DFT results

- BaAg2NpBr8 [P-1]: r2SCAN+U 4d-projected electron count per Ag site in the occupied bands 9.9, VBM-referenced center of mass of the occupied Ag 4d partial DOS -2.15 eV, 5p-projected electron count per Ba site in the occupied bands 6.0, VBM-referenced center of mass of the occupied Ba 5p partial DOS -12.36 eV, 6d-projected electron count per Np site in the occupied bands 2.2, 5f-projected electron count per Np site in the occupied bands 3.8
- SmNiGa$_4$ [Cmcm, orthorhombic]: r2SCAN 5d-projected electron count per Sm site in the occupied bands 2.4, DOS-weighted average of E − E$_F$ over occupied Sm 5d states -2.84 eV, 3d-projected electron count per Ni site in the occupied bands 8.9, DOS-weighted average of E − E$_F$ over occupied Ni 3d states -2.38 eV, 4s-projected electron count per Ga site in the occupied bands 1.1, DOS-weighted average of E − E$_F$ over occupied Ga 4s states -6.55 eV